formula  case  theory  remark  joint adsorption energy of both molecules before reaction, negative if bound [eV]  energy of the separated products relative to the separated reactants [eV]  E(adsorbed products before desorption) − E(separated reactants) [eV]  ΔE_des (gaseous product) [eV]
(101) face of α-cristobalite (SiO2) bearing 4.9 single silanols (≡Si–OH) per square nanometre  reaction O-H* + BCl3 + MeNH2 → O-BCl2* + MeNH2·HCl (first ligand exchange), 1.63 nm² cell  HSE06-D3(BJ)//r²SCAN+rVV10  not checked against measurements  -2.34  -1.24  -2.63  1.39